Computed values

With DFT (PBE), we obtain for TaTiPN [I-4m2] (remark: doubtful: it includes the strain energy of another functional's geometry) an energy of mixing from TaTiN2 and TaTiP2 in the P4/mmm structure of 302.8 meV/atom.